Calculated properties

orthorhombic GeAsSe [#52], -1.5% equibiaxial strain in (001) by rVV10 -> energy relative to the unstrained cell 3.073 meV/atom, mean in-plane stress, positive in tension -1.268 GPa
TiTaPtAl5 [P4/mmm] by SevenNet-l3i5 (machine-learned potential) (remark: without LO-TO splitting) -> highest zone-center phonon 321 cm⁻¹
LaAlH6 [Fm-3m] by PBEsol -> volume 16 Å³ per atom
rhombohedral Hg2Cu3S5 [#160] by PET-OMat-S (machine-learned potential) (remark: without LO-TO splitting) -> highest zone-center phonon 307 cm⁻¹
orthorhombic GeSi3 [#51], uniaxially strained by -1% along [100] by PBEsol -> energy relative to the unstrained cell 1.001 meV/atom, uniaxial stress, positive in tension -1.554 GPa
orthorhombic BaO3 [#41], pressure: 10 GPa by HSE06 (remark: without LO-TO splitting) -> highest zone-center phonon 1006 cm⁻¹
tetragonal MgZnSe2 [#122] by LDA -> electron effective mass 0.14 electron masses
monoclinic Pt2SSe3 [#8], pressure: 4 GPa by r2SCAN+D3(BJ) -> volume 19 Å³ per atom
trigonal barium metatantalate [#162], -3% equibiaxial strain in (11-20) by PBEsol -> volume 15 Å³ per atom
cubic ZrIrAgAl [#216] by PBEsol -> bulk modulus 174 GPa
rhombohedral barium hexafluoridoplatinate(IV) [#166] by optPBE-vdW -> lowest optical phonon at the zone centre (negative if imaginary) -57.79 cm⁻¹
orthorhombic CaSn2Se2S [#38] by PET-OMat-S (machine-learned potential) (remark: doubtful: the cell and its end members may not have kept one structure) -> energy of mixing from CaSn2S3 and CaSn2Se3 in the I4/mmm structure 6.518 meV/atom
rhombohedral TlCu2InCl6 [#148], pressure: 4 GPa by PBEsol (remark: without LO-TO splitting) -> highest zone-center phonon 312 cm⁻¹
orthorhombic Ta3Cu [#65] by PBEsol -> bulk modulus 197 GPa
AuPt [P-6m2] by PET-OMAD-S (machine-learned potential) -> lowest optical phonon at the zone centre (negative if imaginary) 118.4 cm⁻¹
tetragonal W3Fe5 [#123] by AM05+SOC -> density of states within about 0.2 eV of the Fermi level 0.817 states/eV per atom, largest spin moment on one atom 2.068 μB, largest orbital moment on one atom, in size 0.105 μB